Bi$_3$Te$_2$Cl$_{10}$ in No. 2
functional: HSE
computed minimum direct energy gap: 1.76 eV
computed SOC-corrected band gap: 1.78 eV
computed E$_g$^dir (with SOC): 1.80 eV

Cs$_2$AgCu$_2$Br$_6$ in No. 12
functional: r²SCAN+U+rVV10
net magnetic moment μ: 0.0 μB per atom

Rb2K2PuO6 in C2/m
functional: r²SCAN shifted to the HSE06 gap
computed E$_{onset}$ − E$_g$: 1.18 eV
optical absorption edge at 10 μm⁻¹ (direct transitions only): 3.94 eV
direct optical absorption coefficient α at λ = 589 nm: 0.00 per μm
ideal solar cell efficiency for a 0.5 μm thick absorber with direct absorption only: 1.9 %

Co$_7$Sb$_2$O$_{12}$ in No. 5
functional: r²SCAN+U
K/G: 2.71
longitudinal sound velocity: 6.32 km s⁻¹
transverse wave speed c$_T$: 3.14 km s⁻¹
Debye sound velocity v$_D$: 3.53 km s⁻¹
characteristic Debye temperature Θ: 467 K
minimum lattice contribution to the thermal conductivity: 1.4 W/(m·K)

Sr2SeS in P4/mmm
functional: HSE
computed minimum direct energy gap: 3.22 eV
computed SOC-corrected band gap: 3.12 eV

Ta$_3$FeRu$_2$ in No. 123
functional: r²SCAN
Fe-site μ$_{spin}$ magnitude (incl. SOC): 2.08 Bohr magnetons

Sr$_2$Rh$_{12}$P$_7$ in No. 147
functional: r²SCAN
average interband dielectric loss factor ε″ over the 800–2500 nm band: 32

ZrTiGa in No. 194
functional: r²SCAN
small-sphere absorption in water over the 400–700 nm range: 14 μm²/μm³
small-sphere absorption in water over the 700–1350 nm range: 4.7 μm²/μm³

Hf$_4$NiPt in No. 97
functional: r²SCAN
DOS(E$_F$) (with SOC): 0.81 per eV per atom
SOC-corrected cohesive energy: 6.21 eV per atom

CsNdZnSe3 in Cmcm
functional: r²SCAN+rVV10
⟨q$_{Bader}$⟩(Cs): 0.81 e
⟨q$_{Bader}$⟩(Nd): 1.89 e
⟨q$_{Bader}$⟩(Zn): 0.72 e
⟨q$_{Bader}$⟩(Se): -1.14 e

Nb$_6$VSn in No. 200
functional: r²SCAN
Re(ε) at 633 nm: -6.8
imaginary part of the relative permittivity at 633 nm: 29

Ba$_2$Sr(AsO$_4$)$_2$ in No. 166
functional: r²SCAN
volume per atom: 15 Å3/atom